Q: What does GFN1-xTB (tight binding) give for Si₂Ge₅C (P4̄2m)?
A: The B0 is 85 GPa.

Q: What does PBEsol give for the (0001) surface of beta-Si3N4 (P63/m) (7.3 Å film)?
A: The EA is 4.05 eV.
Experimentally, Si3N4 (amorphous) has an electron affinity of 2.1 eV.

Task: estimate the r2SCAN+D4 result for ordered InSe₀.₅S₀.₅ (P3̄m1).
Answer: electron effective mass m* 0.15 m₀

Task: estimate the PBEsol result for the V_Mn× defect in manganese monoxide (MnO) (R3̄m) (28-atom cell).
Answer: computed largest spacing between adjacent energy levels near the Fermi level 0.720 eV and computed energy gap between occupied and unoccupied states 0.000 eV
Experiment gives undoped MnO (manganosite, Fm-3m) a band gap of 3.6 eV.

Q: What does Buckingham (force field) give for a (100) slab of titania(B) (C2/m) (11.6 Å film)?
A: The E_surf is 1.78 J/m^2.
As measured, TiO2 (rutile, P42/mnm) has a mean surface energy of 2.2 J/m² (anhydrous surface).

Task: estimate the PET-OMat-S (machine-learned potential) result for the Co_Ni defect (10-fold site) in PtNi₃Ge₂Si₂ (Amm2) (1 in 12).
Answer: ΔE_sub 0.02 eV

Task: estimate the LDA result for an ultrathin sheet of Hf₂TiSnS₈ (Cm) (2 layers).
Answer: electron effective mass m* 0.32 m₀

Task: estimate the RPBE result for the V_K× defect in KNa₂AuO₂ (Pnnm) (24-atom cell, from the pure elements) (remark: doubtful: it includes the strain energy of another functional's geometry).
Answer: formation enthalpy 2.08 eV

Task: estimate the PBEsol+D3(BJ) result for the Cd_In defect in indium(III) phosphide (InP) (1 in 16) (remark: doubtful: it includes the strain energy of another functional's geometry).
Answer: ΔE_sub 0.97 eV

Q: What does HSE06 give for a neutral Sb vacancy (site 3 of 3) in a sheet of BiSb3Se4Te2 (20-atom cell) (remark: doubtful)?
A: The vacuum work function is 5.85 eV.

Q: What does PBE give for the Nᵢ× defect in ordered Ga₀.₂Al₀.₈N (C2/m) (30-atom cell)?
A: The total spin moment per cell is 1 μ_B and the maximum site-projected spin moment is 0.212 μ_B.

Q: What does r2SCAN give for ordered Ta₀.₆Nb₀.₄C (C2/m)?
A: The electronic density of states near the Fermi level (within about 0.4 eV) is 0.310 states/eV per atom.

Task: estimate the PBEsol result for the V_In× defect (next to 4 As) in InGaPAs (P3m1) (32-atom cell, from the pure elements) (remark: doubtful).
Answer: formation enthalpy 2.00 eV

Q: What does PBEsol give for the F_O defect (site 7 of 8) in ordered Mg₀.₁₂₅Zn₀.₈₇₅O (P3m1) (1 in 24)?
A: The ΔE_sub is 0.24 eV.

Q: What does HSE06 give for the V_Se× defect in ordered MoSe₀.₅Te₁.₅ (P3m1) (24-atom cell) (remark: doubtful)?
A: The total spin moment per cell is 0.500 μ_B and the maximum site-projected spin moment is 0.195 μ_B.

Q: What does PBE give for the (100) surface of WTaSi4 (Cmmm) (6.9 Å film)?
A: The vacuum work function is 4.25 eV.

Q: What does WC give for Ba₂HfZrS₆ (P2₁/c) (remark: doubtful: it includes the strain energy of another functional's geometry)?
A: The formation energy referenced to the Pnma phases of BaZrS₃ and BaHfS₃ is -0.413 meV per atom.

Task: estimate the PBE+D3(BJ) result for a sheet of 3R-WS2 (R3m) (1 layer).
Answer: EA 3.73 eV

Q: What does PBE+D3(BJ) give for an ultrathin sheet of Sb₂SeTe₂ (R3m) (2 layers) (remark: doubtful)?
A: The EA is 4.05 eV.

Q: What does LDA give for a (010)-oriented film of ordered Sn₀.₅Ge₀.₂₅Si₀.₂₅ (about 8 Å thick (on the ordered crystal's own axes), with As for the outermost Ge)?
A: The computed band gap is 0.00 eV.

Task: estimate the HSE06@PBE result for corundum-type indium sesquioxide(0001) surface (R3̄c) (4.8 Å film).
Answer: valence band maximum below the vacuum level 6.78 eV
Experiment gives In2O3 (Ia-3) an ionisation energy of 8.15 eV.

Q: What does PBE give for VNbN₂(112̄0) surface (P3m1) (9.3 Å film)?
A: The nearest-neighbor distance averaged over all atoms is 1.900 Å, the slab thickness between the outermost nuclei is 7.927 Å and the shortest interatomic distance is 1.831 Å.

Task: estimate the PBE result for the Zr_Hf× defect in HfZrCN (Pmn2₁) (32-atom cell, from the pure elements).
Answer: formation enthalpy 0.01 eV

Q: What does r2SCAN give for a neutral Hf vacancy (next to 6 Hf, 2 Y and 4 Zr) in YHf2Zr (Pmm2) (32-atom cell)?
A: The average nearest-neighbor outward relaxation at the defect site is 0.020 Å and the maximum host-atom displacement is 0.214 Å.